At the r²SCAN level, Nb4Pt (C2/m) shows an average Pt-site bond length (14 nearest neighbors) of 3.006 Å.